{"formula": "ThSi2-type barium digermanide", "sg": "I41/amd", "case": "spin-orbit: if heavy", "xc": "linear response in r²SCAN", "electron-phonon interaction constant λ": 0.84}
{"formula": "Li3MgB6C6", "sg": "P-31m", "case": "spin-orbit: if heavy", "xc": "isotropic Eliashberg theory in r²SCAN", "r2SCAN-based isotropic Migdal–Eliashberg critical temperature corrected for spin-orbit interaction where applicable [K]": 35.6}